La,Gd-codoped polar orthorhombic (Pca2_1) HfO2 with La on 6.25% and Gd on 6.25% of the cation sites and compensating vacancies on 3.12% of the O sites, stress-free, one quasi-random Hf28La2Gd2O62 cell, lowest unconstrained path found for polarization reversal in 32 formula units
functional: HSE06 on r²SCAN+rVV10 geometries
remark: not checked against measurements
switching barrier: 15.0 meV per formula unit

bare amorphous InGaZnO4, surface Zn atom (bonded to 4 O; 1.8 Å below the adsorbate-free surface's top heavy atom) beside reacted AlMe2Cl (split into CH3AlCl (on O) and CH3 (on O)), coverage 0.86 per nm²
functional: r²SCAN+rVV10
remark: one small patch, and a learned potential made the glass; other products may be lower
shortest bond length Zn-O: 1.88 Å
longest bond length Zn-O: 2.14 Å

Mo(CO)4/β-Mo2N(001) (mixed Mo/N termination)
functional: rev-vdW-DF2
remark: this method missed its lab check; a bond is so stretched that an adsorbate may be little more than its pieces; a ligand is bound by another atom than usual
formation energy (against Mo(s), CH4(g), H2O(g) and H2(g)): 4.80 eV

polar orthorhombic (Pca21) HfO2 with Al on 12.5% of the cation sites, Ce on 6.25% of the cation sites and compensating vacancies on 3.12% of the O sites, stress-free, one quasi-random Hf26Al4Ce2O62 cell
functional: r²SCAN+rVV10
remark: not checked against measurements
mean optical permittivity: 4.71